DFT results

We ran r2SCAN on CaLa$_{2}$InC in P4/mmm and found that its mean interband ε2 from 800 to 2500 nm is 17.